Calculations on calcium gallium aluminum sulfide (CaGaAlS₄) (#63) with r2SCAN shifted to the HSE06 gap yield a refractive index at long wavelengths of 2.14, an electronic permittivity of 4.60, a refractive index at 589 nm of 2.22, a birefringence at long wavelengths of 0.075, a birefringence at 589 nm of 0.080 and a Abbe number of 22. Calculations on C₉H₁₆O₄ (#2) with r2SCAN+rVV10 yield an elastic constant (C24) of 2.1 GPa, an elastic constant (C25) of -1.9 GPa, an elastic constant (C26) of 1.8 GPa, an elastic constant (C34) of 3.6 GPa, an elastic constant (C35) of -7.3 GPa and an elastic constant (C36) of -3.4 GPa. Calculations on lithium calcium copper nitride (LiCa₂CuN₂) (#136) with r2SCAN yield an electron mass (in the ab plane) of 0.59 m_e and an electron mass (along c) of 11 m_e. Calculations on C₁₅H₁₇NO₄ (#4) with r2SCAN+rVV10 yield a mean Bader basin volume (C) of 8.7 Å³, a mean Bader basin volume (H) of 6.3 Å³, a mean Bader basin volume (O) of 16.4 Å³ and a mean Bader basin volume (N) of 10.3 Å³.